First-principles data

an interstitial Sn impurity in hydrogenated silicon carbonitride dielectric (amorphous SiCN:H, [H] = 39 at.%) (charge q = 0, average of all cells) was studied in PBEsol on r2SCAN geometries (remark: not checked against measurements; the glass is a bond-switching model; a lower path may be missing; an electronic state is unsure), where its barrier for 10 Å migration out of its deepest site equals 2.48 eV.

The band of the Mo-O stretch of O bonded to Mo and Ru (one mode per cell) at the reacting site after the step MoO2Cl2 → MoOCl2* + O* on bare ruthenium (0001) substrate (1.0 nm² supercell) was studied in rev-vdW-DF2 (remark: not checked against measurements; the product may have lower forms), where its IR band intensity per simulation cell (electric field along the surface normal) equals 0.8 km/mol.

Within LAK with a full core hole on r2SCAN geometries, an O atom (neighbours Ga at 1.80 Å (which has 4 O), Zn at 1.94 Å (4 O), In at 2.12 Å (5 O)) in amorphous InGaZnO₄ generated with a cooling rate of 270 K/ps (quenched structure 2, no defects, broadening of 1 eV, energy axis shifted so the ZnO peak matches experiment) (remark: not checked against measurements; a learned potential made the glass) is found to have an O K-edge absorption cross section at the 1st of 4 peaks of 0.98 Mb, an O K-edge XAS peak cross-section (peak 2 of 4) of 0.71 Mb, an O K-edge absorption cross section at the 3rd of 4 peaks of 0.55 Mb and an oxygen K-edge X-ray absorption cross section at peak 4 of 4 of 0.40 Mb.

The reaction GeH4(g) + Cl* → H* + GeH3Cl(g) (exchange with a surface group; the two bonds swap partners) at a surface Ge atom next to Ge on Cl/Si(001)-(2×1) (surface cell area 2.36 nm²) was studied in RPBE//r2SCAN+rVV10 (remark: not checked against measurements), where its ΔE_ads before reaction (negative if bound) equals 0.08 eV, its reaction energy from separated reactants to separated products equals -0.17 eV, its reaction energy ΔE, separated reactants → adsorbed products (before desorption) equals 0.87 eV and its product desorption energy equals -1.03 eV.

Within ωB97M-V//ωB97X-D3(BJ), gas-phase negative ion formation via e⁻ + SnH₃Cl → SnH₂Cl + H⁻ (remark: not checked against measurements) is found to have a thermochemical threshold Eth(0 K) of 2.38 eV.

The point defect Niᵢ in wurtzite gallium mononitride (P6₃mc) (+2 charge state with 2 unpaired e⁻) was studied in GGA-PBEsol, where its 4th to 6th shortest Ni–Ga interatomic distance equals 2.56 Å and its bond-stretching force constant k between Ni and its 4th through 6th closest Ga atoms equals 3.8 eV/Å².

The point defect Siᵢ in tetragonal dihafnium silicide (I4/mcm) was studied in GGA-PBEsol (remark: not checked against measurements), where its effective defect formation energy in the stoichiometric compound at 300 °C equals 4.51 eV.

Within HSE, oxygen vacancy (V_O) close to the interface between amorphous Al₂O₃ and amorphous InGa₃Zn₂O₈ (0.4 Å into the amorphous Al2O3 from interface 2, at a site bonded to 2 Al + 1 Ga + 1 In, Fermi level at the VBM of amorphous InGa3Zn2O8, against O2 molecules) (remark: one site in one model; includes a wider rearrangement of the stack; not converged with the cell's size; a lower structure may be missing; not checked against measurements) is found to have an E_form(q = +2) of -1.85 eV.

Within LAK on r2SCAN geometries, an H atom (of a hydroxyl; nearest O at 0.967 and 2.74 Å; its O has Zn at 1.94 Å (which has 4 O), Zn at 2.14 Å (5 O), Zn at 2.16 Å (4 O)) at interstitial H (charge +1; as a hydroxyl; nearest metals Zn at 2.5 Å, Zn at 2.6 Å, Zn at 2.6 Å, Zn at 2.9 Å and Zn at 3.0 Å) in amorphous In-Ga-Zn oxide (In:Ga:Zn = 1:1:2) (remark: such values missed their lab check, which had only other elements; a learned potential made the glass; includes a lasting rearrangement of the glass) is found to have a NQCC C_Q for ²H of 0.300 MHz and an asymmetry parameter η of the electric field gradient tensor of 0.03.

Within ωB97X-D3(BJ), gaseous TaCl3(OH) (name: trichloro(hydroxo)tantalum) is found to have a center–ligand internuclear distance R(Ta–Cl) of 2.293 Å, a r(Ta-O) of 1.872 Å, a θ_min(Cl–Ta–Cl) of 100 degrees, a maximum Cl–Ta–Cl valence angle of 125 degrees, a smallest Cl–Ta–O bond angle of 102 degrees and a largest Cl–Ta–O bond angle of 130 degrees.

strontium-doped Hf₀.₅Zr₀.₅O₂, monoclinic P21/c polymorph, 3.12% cation-site substitution, 1.56% of O sites vacant as compensation (in-plane lattice fixed to the polar phase's (001) plane at -3% biaxial strain, most stable orientation of this phase, one Zr₁₆Hf₁₅SrO₆₃ special quasirandom structure) was studied in GGA-PBEsol (remark: not checked against measurements), where its shortest cell edge in the pseudocubic setting equals 4.889 Å, its bpc (apc ≤ bpc ≤ cpc) equals 5.095 Å and its largest pseudocubic lattice parameter equals 5.414 Å.

Within RPBE//r2SCAN+rVV10, the etch step (*O)3SiF + CH3F(g) → (*O)2SiF2 + *OCH3 (CH3F breaking the Si-O back bond) on α-cristobalite SiO₂(101) surface with a coverage of 4.9 F/nm² (1.63 nm² supercell) (remark: r2SCAN+rVV10 missed its lab check on barriers) is found to have an Ea (from the adsorbed state) of 2.80 eV, a TS energy relative to isolated reactants of 2.90 eV, a backward barrier of 1.92 eV and a ΔE‡_overall (maximum of Ej − Ei with state j after state i) of 2.90 eV.